Calculated properties

Ca2Cu(AsO4)2·2H2O (P2_1/c, no. 14)
functional: r²SCAN shifted to the HSE06 gap
refractive index at long wavelengths: 1.67
electronic permittivity: 2.81
refractive index at 589 nm: 1.69
birefringence at long wavelengths: 0.039
birefringence at 589 nm: 0.043
Abbe number: 63

Rb4Cd2PbSn (Amm2, no. 38)
functional: r²SCAN shifted to the HSE06 gap + spin-orbit coupling
refractive index at long wavelengths: 3.36
electronic permittivity: 11.3
refractive index at 589 nm: 3.72
birefringence at long wavelengths: 0.700
birefringence at 589 nm: 1.914
onset of direct absorption at 1 per μm: 0.74 eV

GdPuBr6 (C2)
functional: r²SCAN+rVV10 shifted to the HSE06 gap
refractive index at long wavelengths: 1.79
electronic permittivity: 3.19
refractive index at 589 nm: 1.82
birefringence at long wavelengths: 0.044
birefringence at 589 nm: 0.049
Abbe number: 38

LaGaPo2 (R-3m, no. 166)
functional: r²SCAN+rVV10 shifted to the HSE06 gap
refractive index at long wavelengths: 3.49
electronic permittivity: 12.2
refractive index at 589 nm: 4.65
birefringence at long wavelengths: 0.037
birefringence at 589 nm: 0.222
onset of direct absorption at 1 per μm: 1.68 eV

NaScSnCl6 (P-31c, no. 163)
functional: r²SCAN+rVV10 shifted to the HSE06 gap
refractive index at long wavelengths: 1.94
electronic permittivity: 3.75
refractive index at 589 nm: 2.01
birefringence at long wavelengths: 0.008
birefringence at 589 nm: 0.005
Abbe number: 17

Dy2OS2 (P2_1/c, no. 14)
functional: r²SCAN shifted to the HSE06 gap
refractive index at long wavelengths: 2.37
electronic permittivity: 5.62
refractive index at 589 nm: 2.47
birefringence at long wavelengths: 0.069
birefringence at 589 nm: 0.080
Abbe number: 19

Li2Sr5Cl12 (C2/m, no. 12)
functional: r²SCAN+rVV10 shifted to the HSE06 gap
refractive index at long wavelengths: 1.67
electronic permittivity: 2.80
refractive index at 589 nm: 1.69
birefringence at long wavelengths: 0.015
birefringence at 589 nm: 0.016
Abbe number: 48

ThHfN2Se (P2_1/m, no. 11)
functional: r²SCAN shifted to the HSE06 gap
refractive index at long wavelengths: 2.54
electronic permittivity: 6.45
refractive index at 589 nm: 2.68
birefringence at long wavelengths: 0.134
birefringence at 589 nm: 0.159
Abbe number: 14

CrV2O6 (C2, no. 5)
functional: r²SCAN+U shifted to the HSE06 gap
refractive index at long wavelengths: 2.20
electronic permittivity: 4.84
refractive index at 589 nm: 2.33
birefringence at long wavelengths: 0.113
birefringence at 589 nm: 0.147
onset of direct absorption at 1 per μm: 2.75 eV

ReTe2Cl12 (P-1, no. 2)
functional: r²SCAN+rVV10 shifted to the HSE06 gap
refractive index at long wavelengths: 2.11
electronic permittivity: 4.45
refractive index at 589 nm: 2.23
birefringence at long wavelengths: 0.104
birefringence at 589 nm: 0.148
onset of direct absorption at 1 per μm: 2.64 eV

CsK2Sr2Cl7 (C2/m, no. 12)
functional: r²SCAN+rVV10 shifted to the HSE06 gap
refractive index at long wavelengths: 1.57
electronic permittivity: 2.46
refractive index at 589 nm: 1.58
birefringence at long wavelengths: 0.013
birefringence at 589 nm: 0.014
Abbe number: 46

Mg2GaCr3S8 (R-3m)
functional: r²SCAN shifted to the HSE06 gap
refractive index at long wavelengths: 2.63
electronic permittivity: 6.91
refractive index at 589 nm: 2.89
birefringence at long wavelengths: 0.027
birefringence at 589 nm: 0.041
onset of direct absorption at 1 per μm: 2.68 eV

In2CrTeO8 (Cmmm, no. 65)
functional: r²SCAN shifted to the HSE06 gap
refractive index at long wavelengths: 2.10
electronic permittivity: 4.39
refractive index at 589 nm: 2.18
birefringence at long wavelengths: 0.299
birefringence at 589 nm: 0.377
onset of direct absorption at 1 per μm: 3.30 eV

MnAs4S7 (C2/m)
functional: r²SCAN+rVV10 shifted to the HSE06 gap
refractive index at long wavelengths: 4.03
electronic permittivity: 16.3
refractive index at 589 nm: 5.18
birefringence at long wavelengths: 1.498
birefringence at 589 nm: 2.475
onset of direct absorption at 1 per μm: 1.13 eV

Li3Y2ScTe6 (C2/m, no. 12)
functional: r²SCAN+rVV10 shifted to the HSE06 gap
refractive index at long wavelengths: 2.80
electronic permittivity: 7.87
refractive index at 589 nm: 3.29
birefringence at long wavelengths: 0.154
birefringence at 589 nm: 0.356
onset of direct absorption at 1 per μm: 2.33 eV

NaSrIrH6 (F-43m, no. 216)
functional: r²SCAN shifted to the HSE06 gap + spin-orbit coupling
refractive index at long wavelengths: 1.90
electronic permittivity: 3.59
refractive index at 589 nm: 1.94
Abbe number: 32
onset of direct absorption at 1 per μm: 5.17 eV
calculated onset above band gap: 0.74 eV

K2TbNpO6 (Fm-3m, no. 225)
functional: r²SCAN shifted to the HSE06 gap
remark: 4f levels left out
refractive index at long wavelengths: 2.01
electronic permittivity: 4.05
refractive index at 589 nm: 2.09
Abbe number: 18
onset of direct absorption at 1 per μm: 3.95 eV
calculated onset above band gap: 0.84 eV

rhombohedral silver bismuth selenide
functional: r²SCAN shifted to the HSE06 gap + spin-orbit coupling
refractive index at long wavelengths: 4.71
electronic permittivity: 22.2
refractive index at 589 nm: 5.99
birefringence at long wavelengths: 0.284
birefringence at 589 nm: 0.402
onset of direct absorption at 1 per μm: 1.00 eV

Rb2NdTbS4 (P2/m, no. 10)
functional: r²SCAN+rVV10 shifted to the HSE06 gap
refractive index at long wavelengths: 2.16
electronic permittivity: 4.67
refractive index at 589 nm: 2.27
birefringence at long wavelengths: 0.100
birefringence at 589 nm: 0.128
Abbe number: 14

GdMnGe2O7 (Cmme)
functional: r²SCAN+U shifted to the HSE06 gap
refractive index at long wavelengths: 1.95
electronic permittivity: 3.81
refractive index at 589 nm: 1.99
birefringence at long wavelengths: 0.117
birefringence at 589 nm: 0.129
Abbe number: 34

Tl2SrSiO4 (Pmn2_1, no. 31)
functional: r²SCAN+rVV10 shifted to the HSE06 gap
refractive index at long wavelengths: 2.07
electronic permittivity: 4.30
refractive index at 589 nm: 2.19
birefringence at long wavelengths: 0.055
birefringence at 589 nm: 0.109
onset of direct absorption at 1 per μm: 2.61 eV

Ni2CoTi3(PO4)6 (P1)
functional: r²SCAN+U shifted to the HSE06 gap
refractive index at long wavelengths: 1.86
electronic permittivity: 3.45
refractive index at 589 nm: 1.92
birefringence at long wavelengths: 0.026
birefringence at 589 nm: 0.033
onset of direct absorption at 1 per μm: 2.64 eV

Er2Au5F21 (P-1, no. 2)
functional: r²SCAN shifted to the HSE06 gap
refractive index at long wavelengths: 1.67
electronic permittivity: 2.80
refractive index at 589 nm: 1.70
birefringence at long wavelengths: 0.073
birefringence at 589 nm: 0.079
Abbe number: 37

Na2LiIrH6 (P-3m1, no. 164)
functional: r²SCAN shifted to the HSE06 gap + spin-orbit coupling
refractive index at long wavelengths: 1.76
electronic permittivity: 3.08
refractive index at 589 nm: 1.79
birefringence at long wavelengths: 0.044
birefringence at 589 nm: 0.049
Abbe number: 30